First-principles data

Formula  Case  Functional  Result
transition state of the gas-phase abstraction Ru(Me-amd)2(CO)2 + H → Ru(CH3NC(CH3)NCH2)(Me-amd)(CO)2 + H2  doublet path; Me-amd: N,N'-dimethylacetamidinate  ωB97X-D3(BJ)  length of the breaking C–H bond 1.22 angstrom; Mayer bond order (MBO) of the C–H bond being broken 0.69; H–H bond-forming distance 1.15 angstrom; forming H···H Mayer bond order 0.26
reactant complex of the gas-phase abstraction Ir(EtCp)(chd) + H → Ir(cyclo[C(CH2CH2)CHCHCHCH])(chd) + H2  doublet; chd: 1,3-cyclohexadiene  ωB97X-D3(BJ)  distance between the C and H atoms whose bond is broken in the reaction 1.10 angstrom; Mayer bond index of the C-H bond that the reaction cleaves 0.97; hydrogen–hydrogen distance for the bond formed by the reaction 6.64 angstrom; bond order (Mayer) of the H-H bond created by the reaction 0.00